Simulation summary

O diffusion along the bcc Mo Σ3[11̄0](112) STGB
functional: PBEsol
remark: the same calculation in r2SCAN missed its lab check
ΔE for moving the solute from its most stable bulk Mo site to the segregation site (negative = downhill): -1.59 eV